Calculated properties

| compound | system | functional | remark | ΔE of the deepest bound state found vs. the separated reactants [eV] | reaction energy from the most strongly bound state found to the separated products [eV] |
|---|---|---|---|---|---|
| HfF4(100) | ligand transfer F* + SiCl2(CH3)2 → Cl* + SiFCl(CH3)2, which hands Cl to a top Hf atom (originally bonded to 6 F), 1.52 nm² cell | rev-vdW-DF2//r2SCAN+rVV10 | not checked against measurements | -1.06 | 0.89 |